1. film of Au(111) on rutile-type SiO2(100): r2SCAN+rVV10 (remark: this method failed a lab check: a work of adhesion's change between two substrates) work of separation W_sep 0.37 J m⁻², work of adhesion (limited to the metal's work of cohesion) 0.37 J m⁻², θc 134 deg; vs observed: Au on SiO2: work of adhesion 0.246 J/m² (1373 K, liquid metal, in high vacuum, sessile drop)
2. tetragonal Ba4As2O(001)/orthorhombic Sb2Se3(100): r2SCAN+rVV10 work of separation W_sep 0.75 J m⁻², shortest interatomic distance across the interface 2.50 angstrom, dipole potential step across the interface -1.08 eV
3. cubic Ir(111)/orthorhombic Sr2Ge(010): r2SCAN+rVV10 (remark: this method failed a lab check: work of separation) work of separation W_sep 2.83 J m⁻²
4. C2/m CuAl(11-2) on P63/mmc Tl(10-11): r2SCAN+rVV10 work of separation W_sep 1.39 J m⁻², shortest interatomic distance across the interface 2.72 angstrom, ΔΦ (film relative to the substrate) 0.84 eV
5. α-W(110)/trigonal SnS2(0001): r2SCAN+rVV10 (remark: this method failed a lab check: work of separation) work of separation W_sep 3.11 J m⁻²
6. NaCl-type TmN(100)/hexagonal MoSe2(0001): r2SCAN+rVV10 work of separation W_sep 0.58 J m⁻², shortest interatomic distance across the interface 3.14 angstrom, dipole potential step across the interface -0.68 eV
7. trigonal CaMg2N2(0001)/tetragonal Cu2HgSiTe4(001): r2SCAN+rVV10 work of separation W_sep 0.81 J m⁻², shortest interatomic distance across the interface 1.94 angstrom, dipole potential step across the interface -1.16 eV
8. α-Ta(110)/PbFCl-type NdSF(001): r2SCAN+rVV10 (remark: this method failed a lab check: work of separation) work of separation W_sep 2.46 J m⁻²
9. D88 Ti5Si3(0001)/trigonal HfS2(0001): r2SCAN+rVV10 (remark: this method failed a lab check: work of separation) work of separation W_sep 1.81 J m⁻²
10. tetragonal TiAlN2(001) [rock salt (100)]/tetragonal Ba2CaWO6(001): r2SCAN+rVV10 (remark: this method failed a lab check: work of separation) work of separation W_sep 3.17 J m⁻²
11. cubic BaMoO3(111)/rhombohedral Sb(0001): r2SCAN+rVV10 work of separation W_sep 1.31 J m⁻², shortest interatomic distance across the interface 2.59 angstrom, ΔΦ (film relative to the substrate) -0.30 eV
12. C2/m BaBiO3(111) on Fm-3m SnTe(110): r2SCAN+rVV10 work of separation W_sep 1.37 J m⁻², shortest interatomic distance across the interface 2.03 angstrom, dipole potential step across the interface -0.03 eV